DFT results

| compound | case | functional | remark | E<sub>slab</sub>+ads − E<sub>slab</sub> − E<sub>ads</sub>,free [eV] |
|---|---|---|---|---|
| EtSH adsorbed on β-Si3N4(0001) with 6.0 OH and 6.0 NH per nm² | coverage 0.67 per nm², intact | rev-vdW-DF2//r2SCAN+rVV10 | not checked against measurements; the surface is metastable, as it has a lower form | -0.46 |